Calculated properties

monoclinic Ba2GaZn2 (space group C2/m)
functional: DFT-r2SCAN
⟨V_Bader⟩(Ba): 31.3 Å^3
⟨V_Bader⟩(Zn): 28.4 Å^3
⟨V_Bader⟩(Ga): 27.6 Å^3